{"formula": "Nb₂Ni₂Rh", "sg": "P4/mbm", "xc": "DFT-r2SCAN", "free-carrier plasma energy without interband screening [eV]": 3.42, "lowest principal unscreened plasma frequency [eV]": 2.89, "lowest bulk plasmon energy [eV]": 15.30, "solar absorptance at zero transmittance [%]": 42, "T_lum (film thickness 10 nm) [%]": 15, "energy width ΔE of the hyperbolic window [eV]": 0.00}
{"formula": "MgNi₂Y₆", "sg": "Immm", "xc": "DFT-r2SCAN", "free-carrier plasma energy without interband screening [eV]": 1.59, "lowest principal unscreened plasma frequency [eV]": 1.50, "lowest bulk plasmon energy [eV]": 12.23, "plasmonic figure of merit −ε′/ε″ at 633 nm": 0.27, "solar absorptance at zero transmittance [%]": 42, "T_lum (film thickness 10 nm) [%]": 30}
{"formula": "Cu₂Hf₃Rh", "sg": "Cmmm", "xc": "DFT-r2SCAN", "free-carrier plasma energy without interband screening [eV]": 4.22, "lowest principal unscreened plasma frequency [eV]": 3.46, "lowest bulk plasmon energy [eV]": 14.14, "plasmonic figure of merit −ε′/ε″ at 633 nm": 0.44, "solar absorptance at zero transmittance [%]": 39, "T_lum (film thickness 10 nm) [%]": 35}
{"formula": "LaPt₂ScSi₂", "sg": "P3̄m1", "xc": "DFT-r2SCAN", "free-carrier plasma energy without interband screening [eV]": 4.18, "lowest principal unscreened plasma frequency [eV]": 3.66, "lowest bulk plasmon energy [eV]": 15.31, "solar absorptance at zero transmittance [%]": 51, "T_lum (film thickness 10 nm) [%]": 32, "energy width ΔE of the hyperbolic window [eV]": 0.00}